Calculated properties

At the DFT-PBEsol level, Co<sub>4</sub>Pt<sub>5</sub>Cu in #123 shows a bulk modulus of 246 GPa.
According to MACE-MPA-0 (machine-learned potential), LaRuMnSi<sub>2</sub> in #5 has a bulk modulus of 102 GPa.
According to DFT (LDA), LiSr<sub>2</sub>AuO<sub>4</sub> in #123 has a bulk modulus of 108 GPa.
At the PET-OMat-S (machine-learned potential) level, CoIr<sub>5</sub>Si<sub>3</sub> in #119 shows a bulk modulus of 226 GPa.
At the DFT-HSE06 level, V7Co in I4/mmm shows a bulk modulus of 221 GPa.
According to PET-OMAD-S (machine-learned potential), ordered PtIn<sub>0.75</sub>Ga<sub>0.25</sub> in #139 (remark: doubtful: this method may have relaxed the cell to another structure than the given one) has a bulk modulus of 153 GPa.
At the EAM (force field) level, Zr4Mo3 in C2/m shows a bulk modulus of 156 GPa.
At the DFT-PBEsol level, Fe<sub>2</sub>AgIn<sub>3</sub> in #123 shows a bulk modulus of 104 GPa.
According to PET-MAD-S 1.6 (machine-learned potential), Sr<sub>3</sub>Cd<sub>2</sub>Sn<sub>2</sub> in #71 has a bulk modulus of 33 GPa.
At the r2SCAN+D3(BJ) level, ordered Hf<sub>0.75</sub>Ti<sub>0.25</sub>Se<sub>2</sub> in #166 shows a bulk modulus of 35 GPa.
According to MACE-MPA-0 (machine-learned potential), GaAlBi2 in Aem2 has a bulk modulus of 46 GPa.
According to WC, Ni<sub>3</sub>CuO in #221 has a bulk modulus of 212 GPa.
According to PET-OMat-S (machine-learned potential), Ti2MnIr2PdMg2 in P-4m2 has a bulk modulus of 121 GPa.
According to PET-OMAD-S (machine-learned potential), LaPdP in #194 has a bulk modulus of 109 GPa.
According to DFT-PBEsol, NaInHfF<sub>6</sub> in #149 has a bulk modulus of 23 GPa.
At the MACE-MPA-0 (machine-learned potential) level, HfZrIr2Co2In2 in P-4m2 shows a bulk modulus of 171 GPa.
According to PET-OMat-S (machine-learned potential), TiNiAgAl in F-43m has a bulk modulus of 128 GPa.
At the MACE-MPA-0 (machine-learned potential) level, TaVNi<sub>12</sub>Ga<sub>2</sub> in #139 shows a bulk modulus of 197 GPa.
According to DFT-PBEsol, Ta<sub>2</sub>Nb<sub>7</sub> in #12 has a bulk modulus of 187 GPa.
At the PET-OMAD-S (machine-learned potential) level, Ag2Pb3 in P63/mmc shows a bulk modulus of 51 GPa.
According to SevenNet-0 (machine-learned potential), YCu<sub>2</sub>BiO<sub>2</sub>Se<sub>2</sub> in #8 has a bulk modulus of 76 GPa.
At the MACE-MPA-0 (machine-learned potential) level, Cu2GeSn3O6 in Cm shows a bulk modulus of 86 GPa.
At the MACE-MPA-0 (machine-learned potential) level, NbCrMo<sub>2</sub>C<sub>2</sub>N<sub>2</sub> in #164 shows a bulk modulus of 381 GPa.
According to SevenNet-0+D3(BJ) (machine-learned potential), Be<sub>2</sub>CuScTe<sub>4</sub> in #39 has a bulk modulus of 51 GPa.
At the DFT-PBEsol level, Ni4BGe in P4/mmm (on the lattice of Ni4BSi) shows a bulk modulus of 247 GPa.
According to PET-OMat-S (machine-learned potential), YPt2Ge2 in P4/nmm has a bulk modulus of 126 GPa.
According to MACE-MPA-0+D3(BJ) (machine-learned potential), InGa<sub>3</sub>Al<sub>4</sub>As<sub>8</sub> in #160 has a bulk modulus of 78 GPa.
At the SevenNet-0 (machine-learned potential) level, AlNi7 in P2/m shows a bulk modulus of 211 GPa.
According to PET-OMAD-S (machine-learned potential), SrSc<sub>4</sub>Ga<sub>5</sub> in #123 has a bulk modulus of 67 GPa.
At the PET-OMat-S (machine-learned potential) level, Zr<sub>2</sub>PtNiSi<sub>2</sub> in #160 shows a bulk modulus of 135 GPa.
At the MACE-MPA-0 (machine-learned potential) level, NdGeSi in #63 shows a bulk modulus of 72 GPa.
At the MACE-MPA-0+D3(BJ) (machine-learned potential) level, ordered GaSe<sub>0.75</sub>S<sub>0.25</sub> in #186 shows a bulk modulus of 36 GPa.